Formula & Space group & System & Functional & Strain energy [meV/atom] & Shear stress [GPa] \\
\hline
orthorhombic Ga$_3$AsSb$_2$ & Imm2, #44 & applied [010]–[001] shear of +5.4% & PBEsol & 10.27 & 2.293 \\